Calculated properties

## ordered Ta0.5Nb0.5 (space group P4/nmm)
LDA results
remark: doubtful: it includes the strain energy of another functional's geometry
configurational energy (Fd-3m ordering taken as zero): -8.011 meV atom⁻¹